We ran HSE06 on MgCd3O4 (space group Cmmm) (Imma order) and found that its atomic volume is 12.2 Å³/atom.
When orthorhombic Cu2AlRh (space group #25) (-3% biaxial strain in the (001) plane, other dimensions held) is calculated with LAK, the calculated E_g is 0.00 eV.